Task: estimate the RPBE ΔSCF on r²SCAN+rVV10 geometries result for a surface Ir atom (bonded to O and 9 Ir, and to O of the adsorbate; 1.1 Å below the adsorbate-free surface's top heavy atom) beside intact adsorbed RuO4 on Ir(111) slab with a p(2×2) array of O adatoms in threefold fcc positions (¼ monolayer) (θ = 0.98 nm⁻²) (remark: its lab check passed, but had no case like this; a bond of the surface opens).
Answer: core-level Ir 4f7/2 binding energy (from the Fermi level, calibrated to one measured line) 61.03 eV and core-level Ir 4f7/2 binding-energy shift (relative to the substrate's own line) 0.23 eV